{"compound": "LiSr2Fe2N3", "space_group": "C2/c", "method": "DFT (r2SCAN)", "formation energy [eV per atom]": -0.70}
{"compound": "K3InF6", "space_group": "P21/c", "method": "DFT (PBE)", "formation energy [eV per atom]": -2.74}
{"compound": "RbBaGaBi2", "space_group": "C2/m", "method": "DFT (r2SCAN)", "volume [Å³ per atom]": 40.0}
{"compound": "CrVO4-type vanadium(III) orthophosphate", "space_group": "Cmcm", "method": "r²SCAN+rVV10", "conduction-band-edge exchange splitting ΔEex [eV]": 0.00}
{"compound": "Rb2MnF6", "space_group": "P63mc", "method": "r²SCAN+U+rVV10", "formation energy [eV per atom]": -2.95}
{"compound": "Ba2BeF6", "space_group": "C2/c", "method": "DFT (r2SCAN)", "volume [Å³ per atom]": 15.9}
{"compound": "RbBi2F7", "space_group": "P-3m1", "method": "DFT (r2SCAN)", "net magnetic moment μ [μ_B/atom]": 0.00}
{"compound": "Li4NbS2Cl3", "space_group": "R-3m", "method": "r²SCAN+rVV10", "net magnetic moment μ [μ_B/atom]": 0.00}